Computed values

According to r²SCAN, Cu4ZnAl (Amm2) (slab: large) (remark: −1.16 eV on another face) has a r²SCAN adsorption energy difference ΔE_H − ΔE_CH3 of -0.94 eV.